{"compound": "tetragonal Ta4Al5", "space_group": "I4/mmm, #139", "system": "neutral H in an interstitial position (H(i)), 27-site supercell", "method": "r²SCAN", "electronic density of states near the Fermi level (within about 0.4 eV) [states/eV per atom]": 0.381}
{"compound": "NbRhPtZn", "space_group": "I-4m2", "system": "neutral H interstitial, 32-atom cell, from the pure elements", "method": "WC", "remark": "doubtful: it includes the strain energy of another functional's geometry", "E_f [eV]": 0.27}
{"compound": "K3TiCl6", "space_group": "R-3", "method": "PET-OMat-S (machine-learned potential)", "bulk modulus B_0 [GPa]": 16}
{"compound": "monoclinic Ag5InSn", "space_group": "C2/c, #15", "system": "neutral vacant In site (VIn), 28-site supercell", "method": "r²SCAN", "electronic density of states near the Fermi level (within about 0.4 eV) [states/eV per atom]": 0.270}